Computed values

Ta3GeC (Cmcm, No. 63), (130) surface | DFT-r2SCAN (remark: on (130), next to Ta) | r2SCAN E_act for NH3_ads dissociation: 1.02 eV | r2SCAN energy of NH3 fragments coadsorbed on neighboring sites: -1.51 eV | transition-state (TS) energy for NH3 splitting at the r2SCAN level: -0.138 eV
Ir3Zn (Imm2, No. 44) | DFT-PBEsol | crystallographic density D_x: 19.21 g/cm3 | decomposition energy ΔE_d (compound minus competing phases): 5 meV per atom | DOS(E_F): 0.46 per eV per atom
WC-type ZrS (P-6m2) | DFT-r2SCAN | computed bandgap: 0.0 eV; vs experiment: ZrS (NaCl type, Fm-3m): band gap 0 eV (a metal, no gap)
Bi4SiSe7 (P-3m1), (0001) surface | r2SCAN+D4 | specific surface energy: 0.1 J/m2
Sr7CaCu16Si8Se32 (P1, No. 1) | r2SCANh | ΔE_f: -0.9 eV atom⁻¹
In2SnBr6 (P-1, No. 2), (1-12) surface | r2SCAN+rVV10 | specific surface energy: 0.2 J/m2
GeSb3Se6 (R3, No. 146), (0001) surface | DFT-r2SCAN | specific surface energy: 0.1 J/m2
Gd2OS2 (Pnma, No. 62) | DFT-r2SCAN | magnetic moment per atom: 0.0 μ_B/atom
Ba15CuSn8Te24 (P1, No. 1) | HSEsol (remark: the magnetic order is undecided) | largest atomic magnetic moment: 0.10 Bohr magnetons | magnetization: 0.01 T
NiSi16N31 (R3) | DFT-r2SCAN | G: 310 GPa | Young's modulus E: 708 GPa
NdIr2Al2 (P4/nmm, No. 129), (001) surface | PET-MAD, on structures that it relaxed and DFT didn't (remark: on the first side of (001)) | MLIP activation barrier E_a for H2 dissociation from the gas phase at MLIP-optimized geometries: 0.00 eV
La3ScO6 (R-3, No. 148) | DFT-r2SCAN | bulk elastic modulus: 130 GPa